First-principles data

Calculations on triclinic C$_{19}$H$_{13}$BrO [P$\bar{1}$, No. 2] with r2SCAN+rVV10 yield a distance to the next valence band of 0.00 eV.
With r2SCAN+rVV10, we obtain for monoclinic RbAl$_{2}$Br$_{8}$ [C2/m, No. 12] a width of hyperbolic range of 1.67 eV and a mean interband ε2 from 800 to 2500 nm of 0.46.
Calculations on monoclinic Sr$_{2}$Co(BO$_{3}$)$_{2}$ [C2/m, No. 12] with r2SCAN+U shifted to the HSE06 gap yield a refractive index at long wavelengths of 1.77, an electronic permittivity of 3.13, a refractive index at 589 nm of 1.79, a birefringence at long wavelengths of 0.071, a birefringence at 589 nm of 0.075 and a Abbe number of 56.
With DFT-HSE06, we obtain for Cs3Co2F9 [C2/c] a calculated least direct gap of 3.96 eV.
With DFT-r2SCAN, we obtain for monoclinic Hf$_{2}$Ni [C2/m, No. 12] an interband ε2 (3 eV) of 14 and an interband ε2 (5 eV) of 8.1.
With DFT-r2SCAN, we obtain for NaEu(SeO4)2 [P-1] an electron mass (at 16° from [101]) of 24 m_e, an electron mass (at 16° from [10−1]) of 38 m_e and an electron mass (at 19° from the normal to the ac plane) of 44 m_e.
With DFT-r2SCAN, we obtain for monoclinic Zn$_{5}$GaAl$_{6}$ [P2/m, No. 10] a width of hyperbolic range of 0.00 eV and a mean interband ε2 from 800 to 2500 nm of 25.
With DFT-r2SCAN, we obtain for hexagonal HfS [P6$_{3}$/mmc, No. 194] a field gradient Vzz (S) of 4.26 ×10²¹ V/m², a field gradient's asymmetry (S) of 0.00, a quadrupole coupling size (S) of 7.15 MHz and a highest NQR line (S) of 3.57 MHz.
With r2SCAN+rVV10, we obtain for rhombohedral Ca$_{2}$AsAt [R$\bar{3}$m, No. 166] a nearest neighbours (Ca–As) of 2.91 Å and a nearest neighbours (Ca–At) of 3.46 Å.
Calculations on monoclinic CsLaVSe$_{4}$ [P2$_{1}$/m, No. 11] with r2SCAN+rVV10 yield an other spins edge below the valence band top of 1.18 eV and an other spins edge above the conduction band bottom of 0.66 eV.
With DFT-r2SCAN, we obtain for tetragonal CaRu$_{4}$B$_{4}$ [P4$_{2}$/n, No. 86] a mean interband ε2 from 800 to 2500 nm of 27.
With DFT-r2SCAN, we obtain for rhombohedral Sr$_{5}$Ga$_{9}$ [R$\bar{3}$m, No. 166] an electrons per atom (filled shells, Ga 4s) of 1.2, a band centre from the Fermi level (filled shells, Ga 4s) of -5.94 eV, an electrons per atom (filled shells, Ga 4p) of 2.5 and a band centre from the Fermi level (filled shells, Ga 4p) of -2.55 eV.
With DFT-r2SCAN, we obtain for Ca2CuSn [P4/mmm] a permittivity at 633 nm (ε1) of -4.7 and a permittivity at 633 nm (ε2) of 13.
With DFT-r2SCAN, we obtain for tetragonal ordered CaPd$_{2}$Sn$_{1.5}$Ge$_{0.5}$ [P$\bar{4}$m2, No. 115] a states at Fermi level with spin-orbit coupling of 0.43 per eV per atom.
With DFT-r2SCAN, we obtain for Nb6Ru2Al [C2/m] a formation energy of -0.30 eV per atom.
With DFT-r2SCAN, we obtain for hexagonal MgPtZn$_{4}$ [P6/mmm, No. 191] a states at Fermi level with spin-orbit coupling of 0.23 per eV per atom and a cohesive energy with spin-orbit coupling of 2.45 eV/atom.